MeSH adsorbed on W(110), with half a layer of O in threefold hollows (2×1), coverage 0.88 per nm², intact by rev-vdW-DF2 (remark: at best metastable, as a reacted form is lower in r2SCAN+rVV10) → shortest S-W bond length between adsorbate and surface 2.46 angstrom